Calculated properties

OH-covered a-SiO2 with 4.1 OH sites per nm², reaction O-SiH2Me* + H2O → O-SiHMe(OH)* + H2 (co-reactant's ligand exchange; following O-H* + SiH3Me → O-SiH2Me* + H2; the grafted Si is bonded to one O of the surface), slab area 1.45 nm² per cell by HSE06-D3(BJ)//r²SCAN+rVV10 with a CCSD(T) cluster correction (remark: not checked against measurements; one patch of a glass that a learned potential made) → energy of adsorption of the unreacted species (exothermic taken as negative) -0.59 eV, ΔE_rxn (separated reactants → separated products) -1.21 eV, ΔE (separated reactants → adsorbed products, before desorption) -1.25 eV, desorption energy of the gas-phase product 0.04 eV